Calculations on Mo<sub>4</sub>S<sub>5</sub>Se<sub>3</sub> (P3m1) (+1.2% isotropic strain within the (0001) plane) with PBE+D3(BJ) (remark: doubtful: the gap is so narrow that the bands may be inverted) yield a mean electron effective mass of 0.83 electron masses.
Calculations on VMoTe<sub>4</sub> (P-6m2) with rev-vdW-DF2 yield a net magnetic moment of 0.14 μB per atom.
Calculations on InGaSb<sub>2</sub> (P3m1) (-3% isotropic strain within the (0001) plane) with DFT-PBE yield a volume of 31.7 Å³ per atom.
With GW (G₀W₀@PBE), we obtain for CsRbSnF<sub>6</sub> (P3m1) (+2% isotropic strain within the (10-10) plane) a computed band gap of 9.28 eV.
With DFT-HSE06, we obtain for YGa<sub>2</sub>AlO<sub>6</sub> (Cm) a computed smallest direct gap of 4.782 eV.
Calculations on CaCo<sub>3</sub>Ge<sub>4</sub>O<sub>12</sub> (C2) with PBE+U yield a formation energy of -2.03 eV per atom.
With DFT-HSE06, we obtain for Rb<sub>4</sub>VS<sub>4</sub> (P-43m) (+2% isotropic strain within the (110) plane) a net magnetic moment of 0.11 μB per atom.
With DFT-PBE, we obtain for In<sub>5</sub>BSbPAs<sub>4</sub> (Pm) a formation energy of 0.01 eV per atom.
With DFT (LDA), we obtain for In2Al3N5 (R-3m) (+2.4% biaxial strain in the (0001) plane, other dimensions held) a hole mass (harmonic mean over directions) of 0.775 m_e.
With MACE-MPA-0 (machine-learned potential), we obtain for Au<sub>7</sub>Zn (P2/m) (under uniaxial strain of -0.75% in the [010] direction) a volume of 17.7 Å³ per atom.
Calculations on MgCdZnTe<sub>3</sub> (P3m1) (+0.5% isotropic strain within the (0001) plane) with DFT-PBE yield a lattice constant a of 4.566 Å, a lattice constant c of 11.16 Å, a density of 4.820 g/cm³, a mean distance to the nearest neighbour of 2.763 Å, a shortest distance from Mg to its first shell of neighbours of 2.803 Å and a longest distance from Mg to its first shell of neighbours of 2.814 Å.
Calculations on W<sub>5</sub>Ge<sub>3</sub>Si<sub>7</sub> (Fmm2) (under uniaxial strain of -1% in the [100] direction) with DFT-PBE yield a density of states within about 0.4 eV of the Fermi level of 0.179 states/eV per atom, an energy relative to the unstrained cell of 1.939 meV/atom and a uniaxial stress, positive in tension of -4.299 GPa.
Calculations on CoAl6 (I4/mmm) with PET-OMat-S (machine-learned potential) yield a formation energy of -0.16 eV per atom.
With DFT-PBE, we obtain for AuHgSn<sub>8</sub> (C222) a lattice constant a of 6.752 Å, a lattice constant b of 12.04 Å, a lattice constant c of 6.716 Å, a density of 8.195 g/cm³, a mean distance to the nearest neighbour of 2.931 Å and a shortest distance from Hg to its first shell of neighbours of 3.014 Å.
With DFT-PBEsol, we obtain for Ba2SrTi3O9 (Amm2) (-1% biaxial strain in the (001) plane) a mean electron effective mass of 0.61 electron masses.
With rev-vdW-DF2, we obtain for HfMoS3Te (P3m1) a volume of 21.5 Å³ per atom.
Calculations on Zr<sub>3</sub>Ti<sub>5</sub>Si<sub>8</sub> (Pmm2) with DFT-r2SCAN yield a density of states within about 0.4 eV of the Fermi level of 0.521 states/eV per atom.
With DFT (LDA), we obtain for Zn<sub>3</sub>S<sub>2</sub>Te (P3m1) a computed smallest direct gap of 0.274 eV.
Calculations on Cs<sub>2</sub>FCl (R-3m) ((0001)-plane biaxial strain: +2.4%, cell clamped out of plane) with DFT-r2SCAN yield an energy relative to the unstrained cell of 3.797 meV/atom and a mean in-plane stress, positive in tension of 0.855 GPa.
Calculations on GeSi<sub>3</sub>O<sub>8</sub> (C2) (under uniaxial strain of -2.4% in the [010] direction) with SevenNet-l3i5+D3(BJ) (machine-learned potential) yield a volume of 13.8 Å³ per atom.
With PBE+D3(BJ), we obtain for Ti<sub>2</sub>Cl<sub>3</sub>Br<sub>3</sub> (Pm) a density of 3.533 g/cm³, a mean distance to the nearest neighbour of 2.458 Å, a lattice constant a of 6.457 Å, a lattice constant b of 5.790 Å, a lattice constant c of 11.11 Å and a β of the conventional cell of 91.50 °.
With DFT-PBEsol, we obtain for LiMnF<sub>3</sub> (R-3) (-1.5% isotropic strain within the (11-20) plane) a largest spin moment on one atom of 4.069 μB, an energy relative to the unstrained cell of 1.450 meV/atom and a mean in-plane stress, positive in tension of -1.367 GPa.
With DFT-PBE, we obtain for HfZrCo<sub>6</sub>B (P4mm) (-3.6% isotropic strain within the (100) plane) a density of states within about 0.2 eV of the Fermi level of 0.694 states/eV per atom, a spin polarisation near the Fermi level of -55.74 %, a largest spin moment on one atom of 0.836 μB, an energy relative to the unstrained cell of 38.50 meV/atom and a mean in-plane stress, positive in tension of -15.21 GPa.
With PBE+D3, we obtain for Al<sub>4</sub>TeSe<sub>2</sub>S (P3m1) a hole mass (harmonic mean over directions) of 0.314 m_e.